A dilute Mn solute in C40 TaSi2 (P6222) was studied in r2SCAN (remark: it replaces Ta), where its E_sol at the solubility limit equals 0.92 eV, its solute-induced volume change equals -4.7 Å³ per solute atom and its magnetic moment of the solute atom equals 2.6 μ_B.
Within r2SCAN, a (101)-oriented SrFe2P2 surface (I4/mmm, tetragonal) (outermost layer P, subsurface Fe) is found to have a surface energy γ of 1.17 J/m2.
a (101)-oriented Cu4Ge surface (I4/m, tetragonal) (outermost layer Cu, subsurface Cu and Ge) was studied in r2SCAN, where its scalar surface stress ½ Tr f (positive if tensile) equals 1.1 N/m.
Within r2SCAN+rVV10, a (010)-oriented ordered HgSe0.75S0.25 surface (Pmn21, orthorhombic) (outermost layer Hg2SeS, subsurface Hg2Se2) is found to have a surface energy γ of 0.29 J/m2.
Ce on Hf's site in CeHf3O8 (P-1) (site 2i at 0.22 0.71 0.48) was studied in r2SCAN with HSE06 band edges (remark: further charges may be stable), where its ZPL (e⁻ capture at q = +3) equals 3.26 eV, its Franck–Condon relaxation energy on electron trapping by the +3 charge state equals 0.77 eV, its average phonon energy for electron capture in charge state +3 equals 60 meV, its lower limit of the Huang-Rhys parameter for electron capture at q = +3 equals 12.8, its classical barrier for electron capture by multiphonon emission at a center of charge +3 equals 2.00 eV and its peak photon energy emitted if electron capture by the +3 charge state is radiative equals 2.49 eV.
a (10-10)-oriented LiClO4·3H2O surface (P63mc, hexagonal) (outermost layer a half-occupied layer of Li, subsurface 2 H) was studied in r2SCAN+rVV10, where its surface energy γ equals 0.38 J/m2.
Within r2SCAN with HSE06 band edges, a Li_Zn center in ZnAu2F8 (P21/c, monoclinic) (remark: further charges may be stable) is found to have an emission bandwidth at 300 K for electron capture by a center of charge 0 of 0.53 eV.
Within r2SCAN+U, a (10-1)-oriented Ni(VO)2(PO4)2 surface (P21/c, monoclinic) (outermost layer V, subsurface 2 O, from the bulk band edges) is found to have an E_vac − E_CBM of 4.26 eV.